Simulation summary

Si: silicon with 1 Cu, 1 Si and 2 H added, in charge state +1, structure 04d5fa
functional: r2SCAN meta-GGA
energy referenced to the starting point: -0.87 eV

Li₂PtPb (311) (#216)
functional: r2SCAN+rVV10
surface energy σ: 1.02 J m⁻²

PbInF₇ (#2)
functional: HSE06 hybrid DFT
calculated band gap: 3.92 eV

Pt₃Ag/Rh/Ir(111) under +2% strain at 150 °C
functional: RPBE energies in a Boltzmann average over cells with 0 to 3 CO
surface coverage of adsorbed CO: 0.25 ML

Y₂Rh₃Ge (#166)
functional: r2SCAN+rVV10
magnetic moment: 0.00 Bohr magnetons per atom

−1% strained Ir(111) at 400 °C
functional: PBE
normalized first moment of the d-projected DOS: -2.43 eV
min. ΔEex with the 2nd layer: 0.00 eV
C–O stretch frequency of on-top CO: 2051 cm-1
surface coverage of adsorbed CO: 0.25 ML

LaThPbSb (#25)
functional: r2SCAN meta-GGA
magnetic moment: 0.00 Bohr magnetons per atom

cubic NaWO₃
functional: r2SCAN meta-GGA
enthalpy of formation: -2.29 eV per atom

La₂W₃O₁₂ (#15)
functional: r2SCAN meta-GGA
electron self-trapping energy: 0.64 eV
self-trapped electron level depth: 1.65 eV
E_CBM − E_level for an electron self-trapped on tungsten: 1.65 eV

MgIn (P4/mmm)
functional: r2SCAN meta-GGA
enthalpy of formation: -0.14 eV per atom

LaNi2Si2 (I4/mmm), (100) surface, no spin
functional: r2SCAN meta-GGA
surface energy σ: 1.46 J m⁻²

Rb₃AlS₃ (#12)
functional: r2SCAN meta-GGA
magnetic moment: 0.00 Bohr magnetons per atom

Cu₃Ga₂Al₃ (#160)
functional: r2SCAN meta-GGA
modulus of rigidity (G): 63 GPa
modulus of elasticity in tension: 158 GPa

rock-salt BaO
functional: r2SCAN meta-GGA
atomic volume: 21.3 Å³/atom

HgSbO3 (P-1)
functional: r2SCAN meta-GGA
D_calc: 8.13 g/cc
E_compound − E_competing phases: 113 meV/atom
atomization energy per atom: 3.38 eV per atom

Li5AlO4 (Pmmn)
functional: DD-r2SCANH
calculated band gap: 9.04 eV

SrNiTeO6 (P312)
functional: r2SCAN+U
enthalpy of formation: -1.66 eV per atom

hcp Al (P63/mmc), (20-21) surface
functional: r2SCAN meta-GGA
surface energy σ: 0.93 J m⁻²
experiment: Al (Fm-3m): mean surface energy 0.98 J/m² (solid-vapor surface)

AgCuBeI₄ (#82)
functional: r2SCAN meta-GGA
D_calc: 5.18 g/cc
E_compound − E_competing phases: 13 meV/atom
atomization energy per atom: 2.65 eV per atom

rock-salt CeC
functional: r2SCAN+rVV10
magnetic moment: 0.00 Bohr magnetons per atom

4H-SiC grown at T = 1900 °C with anion share 0.8 and doped with Al to 10^19.25 cm^-3
functional: HSE06 with PBEsol spin-orbit shift and charged-cell correction
acceptor ionisation energy: 0.213 eV

BiSF (#11)
functional: HSE06 hybrid DFT
calculated direct band gap: 2.29 eV

Ba₂PtAg (#59)
functional: r2SCAN meta-GGA
D_calc: 7.34 g/cc
E_compound − E_competing phases: 24 meV/atom
atomization energy per atom: 3.74 eV per atom
DOS at the Fermi level: 0.62 per eV per atom

beta-Be(OH)₂
functional: r2SCAN+rVV10
magnetic moment: 0.00 Bohr magnetons per atom